Q: What does r2SCAN+U give for Rb2LiPuCl6 (Fm-3m)?
A: The E_VBM − E_VBM(opposite spin) is 1.74 eV and the spin splitting between the conduction band edges is 1.67 eV.

Q: What does r2SCAN+U give for the copper gallium vanadium oxide Cu3GaV4O14 (P1)?
A: The E_VBM − E_VBM(opposite spin) is 0.68 eV and the spin splitting between the conduction band edges is 0.88 eV.

Q: What does r2SCAN+rVV10 give for C8H5CuN7O2 (P-1)?
A: The E_VBM − E_VBM(opposite spin) is 0.00 eV and the spin splitting between the conduction band edges is 0.94 eV.

Q: What does r2SCAN+U give for the calcium platinum plutonium oxide Ca2PtPuO6 (C2/m)?
A: The E_VBM − E_VBM(opposite spin) is 0.22 eV and the spin splitting between the conduction band edges is 1.52 eV.

Q: What does DFT (r2SCAN) give for the sodium lithium iridium fluoride NaLiIrF6 (P-31c)?
A: The E_VBM − E_VBM(opposite spin) is 0.28 eV and the spin splitting between the conduction band edges is 2.79 eV.

Q: What does r2SCAN+U give for KMnGa2(PO4)3·2H2O (C2/c)?
A: The E_VBM − E_VBM(opposite spin) is 1.44 eV and the spin splitting between the conduction band edges is 0.11 eV.

Task: estimate the r2SCAN+rVV10 result for the potassium cerium neptunium selenide K3Ce2NpSe6 (C2/m).
Answer: E_VBM − E_VBM(opposite spin) 1.66 eV and spin splitting between the conduction band edges 0.28 eV

Q: What does r2SCAN+U+rVV10 give for C6H12MnO14P2 (P-1)?
A: The E_VBM − E_VBM(opposite spin) is 1.09 eV and the spin splitting between the conduction band edges is 0.00 eV.

Q: What does r2SCAN+U give for K2PuBr2Cl4 (C2/m)?
A: The E_VBM − E_VBM(opposite spin) is 0.38 eV and the spin splitting between the conduction band edges is 1.09 eV.

Task: estimate the r2SCAN+U result for Li4Mn3Sb(PO4)4 (P1).
Answer: E_VBM − E_VBM(opposite spin) 0.88 eV and spin splitting between the conduction band edges 1.20 eV

Task: estimate the r2SCAN+U+rVV10 result for the manganese tantalum fluoride MnTa2F12 (P-1).
Answer: E_VBM − E_VBM(opposite spin) 2.81 eV and spin splitting between the conduction band edges 0.04 eV

Task: estimate the r2SCAN+U result for MgCo2SbO6 (R3).
Answer: E_VBM − E_VBM(opposite spin) 0.13 eV and spin splitting between the conduction band edges 0.11 eV

Q: What does r2SCAN+U give for the potassium iron oxide K17Fe5O16 (Cm)?
A: The E_VBM − E_VBM(opposite spin) is 0.36 eV and the spin splitting between the conduction band edges is 0.04 eV.

Q: What does r2SCAN+rVV10 give for C22H36MnN6O12 (P-1)?
A: The E_VBM − E_VBM(opposite spin) is 1.68 eV and the spin splitting between the conduction band edges is 0.02 eV.

Task: estimate the DFT (r2SCAN) result for ScAm(BO3)2 (R-3).
Answer: E_VBM − E_VBM(opposite spin) 2.05 eV and spin splitting between the conduction band edges 2.40 eV

Task: estimate the r2SCAN+U result for ZnCr3O(PO4)3 (P21/m).
Answer: E_VBM − E_VBM(opposite spin) 0.32 eV and spin splitting between the conduction band edges 0.00 eV